DFT results

## In3Sc4N7 (space group C2/m, No. 12)
B3LYP results
computed maximum bandgap in the neighbourhood of the Fermi energy: 2.931 eV
computed gap between the highest occupied and lowest unoccupied levels: 2.931 eV

## Ga2Ag2ZrSr (space group Imm2, No. 44)
PBE results
K0: 65 GPa

## CsCl-type InPd (110), thickness t = 6.9 Å
PBEsol results
⟨dNN⟩: 2.760 Å
film thickness t from the outermost nuclear positions: 4.859 Å
minimum nearest-neighbour distance: 2.698 Å

## MnP-type NiSi
PBEsol results
remark: doubtful: it includes the strain energy of another functional's geometry
E_f: -0.58 eV/atom
observed: formation enthalpy -85.3 kJ/mol, or -0.442 eV/atom (298 K)

## GaBNAs (space group Pmn2_1, No. 31)
r2SCAN results
E_f: -0.34 eV/atom

## GaInTe2 (11-20) (space group R-3m, No. 166), thickness t = 4.2 Å
r2SCAN results
E_vac − E_CBM: 4.76 eV

## zinc blende SiGe, Sb_Ge, substituted fraction x = 1/16
PBEsol results
a-axis lattice constant: 5.577 Å
mean distance between the dopant and its 4 nearest neighbours: 2.578 Å
ΔV_atom/V_atom: 1.106 %

## La2K2Si3CO12 (space group Pm, No. 6)
SevenNet-0 (machine-learned potential) results
remark: doubtful: the cell and its end members may not have kept one structure
formation energy referenced to the Pmn21 phases of KLaC2O6 and KLaSi2O6: 1.204 meV/atom

## AlBN2 (space group P3m1, No. 156)
PBE results
a-axis lattice constant: 2.870 Å
c lattice constant: 4.682 Å
D_calc: 3.271 g/cc
⟨dNN⟩: 1.649 Å
⟨dNN⟩ for N: 1.632 Å

## SnTiSr2O6 (space group I4/m, No. 87)
PBE results
a-axis lattice constant: 5.647 Å
c lattice constant: 8.107 Å

## Ti2HfGeO8 (space group Cmm2, No. 35), V_O^0 (site 2 of 4), 24-atom supercell, elemental reference states
MACE-MPA-0 (machine-learned potential) results
energy of formation: 5.05 eV

## PbGeCSi (11-20) (space group P3m1, No. 156), thickness t = 5.7 Å
PBEsol results
surface energy σ: 0.93 J m-2

## NiCu2 (space group Fm-3m)
LDA results
E_f: 0.50 eV/atom

## MgLiBi (space group F-43m), (110) surface, 9.3 Å film
PBE results
remark: doubtful: the cells may differ in a second way, such as a distortion that only some of them made, so their differences needn't come from the stated change
surface energy σ: -0.03 J m-2

## Al8N2As4SbP (space group Fmm2)
MACE-MPA-0 (machine-learned potential) results
Hill-averaged shear modulus GH: 30.33 GPa
VRH Young's modulus: 81.87 GPa
maximum zone-centre phonon frequency ω_max of the modelled cell: 440.1 cm-1
formation energy referenced to the Pmm2 phases of Al4NAs2Sb and Al4NAs2P: 21.24 meV/atom
Poisson's ratio (Voigt–Reuss–Hill average): 0.349
estimated Vickers hardness (empirical correlation): 4.580 GPa

## Mo2SeTe3 (space group Pmn2_1, No. 31)
vdW-DF-C09 results
direction-averaged hole mass mh (harmonic mean): 1.376 m_0

## MgHg2STe2 (100) (space group Imm2, No. 44), thickness t = 8.9 Å
PBEsol results
⟨dNN⟩: 2.615 Å
film thickness t from the outermost nuclear positions: 7.266 Å
minimum nearest-neighbour distance: 2.387 Å

## CuCoLaSi2 (space group I-4m2, No. 119), Mn_Co, substituted fraction x = 1/5
PET-OMat-S (machine-learned potential) results
substitutional energy: 0.27 eV

## In4CdAs4S (space group R3m, No. 160)
PBE+D3(BJ) results
remark: doubtful: it includes the strain energy of another functional's geometry
E_f: -0.26 eV/atom

## MoW2Ge2Si4 (100) (space group Fmm2, No. 42), thickness t = 6.9 Å
r2SCAN results
⟨dNN⟩: 2.541 Å
film thickness t from the outermost nuclear positions: 4.964 Å
minimum nearest-neighbour distance: 2.498 Å

## In6Te5S, freestanding sheet
PBEsol results
E_f: -0.31 eV/atom

## BaHCl (space group P4/nmm), (100) surface, 4.4 Å film
PBE results
E_vac − E_VBM: 5.66 eV

## ZrTiS4 (space group P-3m1), P substituting for S (next to 3 Zr), 1 in 16
PBE+D3(BJ) results
a-axis lattice constant: 3.495 Å
c lattice constant: 11.06 Å
mean distance between the dopant and its 3 nearest neighbours: 2.579 Å
ΔV_atom/V_atom: -1.896 %

## MnIn2O4 (space group I41/amd), F substituting for O, 1 in 16
r2SCAN results
remark: doubtful
total spin moment ms of the cell: 0.031 Bohr magnetons
max. atomic spin moment ms: 4.101 Bohr magnetons